1. HfNb7C6Si2 [P3m1, No. 156]: SevenNet-l3i5 (machine-learned potential) formation energy per atom -0.60 eV atom⁻¹